At the DFT (r2SCAN) level, ordered In0.75Ga0.25N (space group No. 215) shows a calculated density of 6.76 g/cm^3 and a cohesive energy Ec of 3.84 eV atom⁻¹.

At the DFT (r2SCAN) level, Si8BSb (space group No. 82) shows a magnetic moment per atom of 0.00 μB/atom.

According to DFT (r2SCAN), EuCoO3 (space group No. 74) has a V/N of 10.5 Å^3/atom.

At the r2SCAN, at 0 K, by one route level, Rb2ZrTe2Se (space group No. 36) shows a spontaneous polarization of 7.8 μC cm⁻².

According to DFT (r2SCAN), LiSrN (space group Pnma) has an E_form of -0.61 eV atom⁻¹.

At the DFT (r2SCAN) level, LaBiO3 (space group No. 14) shows an E_form of -2.47 eV atom⁻¹.

At the DFT (r2SCAN) level, Sr2GeTe (space group No. 63) shows a magnetic moment per atom of 0.00 μB/atom.

According to DFT (r2SCAN), dicesium disulfide (space group No. 71) has an E_form of -1.13 eV atom⁻¹.

At the DFT (r2SCAN) level, RbMo2SbO8 (space group No. 9) shows an electronic part of the relative permittivity at the r²SCAN level of 4.94.

According to PBEsol with the coupling to phonons, YCuSi (space group P63/mmc) has a linear specific heat coefficient of 4.26 mJ/(mol K²).

According to DFT (r2SCAN), ordered K1.5Na1.5HTe (space group No. 166) has a me* of 0.48 m_e.

According to r2SCAN+rVV10 with independent particles and HSE06's gap, where absorption reaches 1 per μm, NaInSe2 (space group No. 166) (remark: by direct transitions alone, 0.61 eV above the indirect gap) has a photon energy at α = 1 × 10⁴ cm⁻¹ of 2.45 eV.

According to r2SCAN+rVV10, Mg3In5Al4C4 (space group No. 164) has a calculated density of 5.06 g/cm^3, an energy above the lowest-energy combination of other phases of 43 meV per atom, a cohesive energy Ec of 4.14 eV atom⁻¹ and a DOS at EF of 0.22 per eV per atom.

At the r2SCAN, for the best-conducting or the mean polarisation level, ordered Ta0.5Nb0.5S2 (space group No. 164) (remark: above a zero of ε1 at 2.61 eV that is too damped to count) shows a lowest plasmon energy ħω_p (highest-conductivity or averaged polarization) of 21.21 eV.

According to hybrid DFT (HSE06), cristobalite-type phosphorus oxynitride (space group No. 24) has a static k value of 5.8.

According to r2SCAN+D4, CuHS (space group No. 29) has an E_form of -0.13 eV atom⁻¹.